Calculated properties

| compound | space group | system | method | remark | result |
|---|---|---|---|---|---|
| β-Si₃N₄(0001) surface with OH and NH densities of 6.0 and 6.0 nm⁻², respectively | - | reaction O-H* + Ru(PhEt)(Et-chd) → O-Ru(PhEt)(Et-chd·H)* (Ru(PhEt)(Et-chd) = (1-ethyl-1,4-cyclohexadiene)(ethylbenzene)ruthenium), 1.50 nm² cell | ωB97M-V//r2SCAN+rVV10 | r2SCAN+rVV10 missed its lab check on barriers; a lower path may exist; the slab has a lower form | transition-state energy relative to the adsorbed state 1.10 eV; E_TS − E(separated reactants) 0.07 eV |
| wurtzite GaN | P63mc | H on N's site, neutral, H relaxed off the site, like an interstitial beside a vacancy, 1e20 defects/cm³ | r2SCAN + T-matrix and Boltzmann transport | this method missed its lab check | average rate of phonon scattering by defects at 1 THz 0.59 ns⁻¹; average rate of phonon scattering by defects at 1.5 THz 4.2 ns⁻¹; average rate of phonon scattering by defects at 2 THz 25 ns⁻¹; average rate of phonon scattering by defects at 3 THz 97 ns⁻¹; average rate of phonon scattering by defects at 4 THz 68 ns⁻¹; average rate of phonon scattering by defects at 6 THz 52 ns⁻¹ |
| [CeF₃(H₂O)₃] in water | - | distorted octahedral, doublet | ωB97M-V/SMD//B3LYP-D4 with no outer waters | - | smallest WBI between Ce and a bonded F atom 0.67; greatest Wiberg index W(Ce–F) 0.68; Ce–OH2 Wiberg bond index 0.24 |
| Wulff-shaped particle of cubic (Fm-3m) HfO2 | - | bare, from bulk and surface energies alone | r2SCAN+rVV10 | this method missed its lab check; rests on films that keep their phase only while their symmetry is held | equivalent sphere diameter below which it is more stable than the monoclinic (P21/c) phase (at that phase's density) 2.1 nm |
| decomposition of adsorbed Al(C₂H₅)₂ to adsorbed Al(C₂H₅) and adsorbed C₂H₅ on Al/Ir-terminated IrAl(110) | - | - | harmonic transition-state theory on RPBE//rev-vdW-DF2 | - | log₁₀ of the forward rate constant k_f (s⁻¹) at 200 °C 10.0; log₁₀ of the forward rate constant k_f (s⁻¹) at 300 °C 10.5; log₁₀ of the forward rate constant k_f (s⁻¹) at 400 °C 10.9; common logarithm of the rate constant of the back reaction in s⁻¹ per site, at 300 °C and unit coverages 4.9 |
| reaction AlH(CH₃)₂Cl* + ScCl₂* → Al(CH₃)₂Cl* + ScHCl₂* on the Al/Sc-terminated Al₃Sc(111) surface | - | - | harmonic transition-state theory on rev-vdW-DF2 | this method missed its lab check on barriers; the barrier may be too low, as DFT didn't follow the whole path; a lower minimum lies just before the saddle | common logarithm of the rate constant of the forward reaction in s⁻¹ per site, at 200 °C and unit coverages 13.0; common logarithm of the rate constant of the forward reaction in s⁻¹ per site, at 300 °C and unit coverages 13.1; common logarithm of the rate constant of the forward reaction in s⁻¹ per site, at 400 °C and unit coverages 13.1 |
| dissociation of [V(OH)₂(H₂O)₄]⁺ into [V(OH)₃(H₂O)₃] and H⁺ in aqueous solution | - | - | ωB97M-V/C-PCM//B3LYP-D4 with no outer waters and a literature proton hydration energy | the same calculation in ωB97M-V/SMD missed its lab check | acid ionization constant (pK_a) at 25 °C 7.1 |
| N-doped Pca2₁ ZrO₂ with N substituting on 3.12% of the anion sublattice and compensating O vacancies on 1.56% of O sites | - | (111) film at -2% biaxial strain, Zr32O61N2 cell, single domain, axis 1 the long one and 3 along the polarization as counted from fluorite | DFT-r2SCAN | not checked against measurements | piezoelectric strain coefficient d33,f of a clamped thin film, normal to the film plane -3.58 pm/V |
| bond-breaking step MoO₂Br₂* → MoOBr₂* + O* on bromine-precovered molybdenum (110), 3.6 Br nm⁻² | - | 1.12 nm² cell | harmonic transition-state theory on RPBE//rev-vdW-DF2 | the layer rearranges into a higher form than its reference, and a lower one may exist; may be too fast, as any rise to the separated fragments isn't counted | log₁₀ of the reaction probability per gas-surface collision at 300 °C, without blocking by the layer 0.0 |
| hexagonal La2O3 | P-3m1 | interstitial Cl | DFT-r2SCAN | the spin is unsure; a lower state may be missing; the guest may have taken a host atom's site | no. of unpaired e⁻ (charge +2) 1; no. of unpaired e⁻ (charge 0) 1 |
| FeB-type TiSi | Pnma | - | RPBE | not checked against measurements | square of the intraband plasma energy along the a axis 5.35 eV²; squared Drude plasma frequency (ħω_p)² along b 5.59 eV²; ħ²ω_p² (Drude, E ∥ c) 5.50 eV² |
| cubic Laves phase NbBe₂ | - | r2SCAN structure | DFT-PBEsol | - | average Fermi velocity 2.99 ×10⁵ m/s |
| the aqueous reaction H3PO4 + SiF2(OH)2 → H2O + SiF2(OH)(OP(O)(OH)2) | - | undissociated molecules at 1 mol/L in pure water, no explicit solvent | ωB97M-V/C-PCM//B3LYP-D4 | checked against only a few measurements | ΔG at 25 °C 22.7 kJ/mol |
| perovskite CaTiO3 | - | stress-free, space group Pnma, pseudocubic axes a ≤ b ≤ c | r2SCAN+rVV10 | this method missed its lab check; the soft mode is very sensitive to the pseudopotentials | frequency of the soft mode polarized along a 77 cm⁻¹; wavenumber of the soft transverse optical phonon polarised along b 58 cm⁻¹; c-axis soft-mode frequency 58 cm⁻¹; relative contribution of the soft mode to the lattice dielectric constant along a 0.58; ratio of the soft-mode dielectric strength to the ionic permittivity along b 0.59; relative weight of the soft mode in the phonon part of the permittivity (E ∥ c) 0.59 |
| tantalum disilicide | P6₂22, no. 180 | substitutional magnesium on the tantalum site (Mg_Ta) | DFT-r2SCAN | - | Mg Bader charge 1.64 e; magnetic moment on the Mg atom 0.0 Bohr magnetons; V_rel 3.0 Å^3; nearest Mg–Si separation 2.61 Å; nearest Mg–Ta separation 3.24 Å |
| clean Mo(110) compared with amorphous SiO₂ with an OH density of 4.1 nm⁻² | - | initial uptake of bis(ethylbenzene)molybdenum after the inhibitor acetic acid (100 Pa; a full layer wherever it stays), precursor at 10 Pa | transition-state theory on r2SCAN+rVV10 (no better than guessing on published processes) | this method missed its lab check on sticking probabilities; first steps on ideal surfaces, not a film's selectivity; one patch of a glass that a learned potential made; the limits are for a further step that takes 1 s or no time; the slab has a lower form; this approach missed its lab check on selectivity; uptake on SiO2 is rough | minimum log10 ratio of the uptake rate on Mo(110) to that on SiO₂ at 150 °C 0.9; upper limit of log10(R_Mo(110)/R_SiO₂) for uptake at 150 °C 2.6 |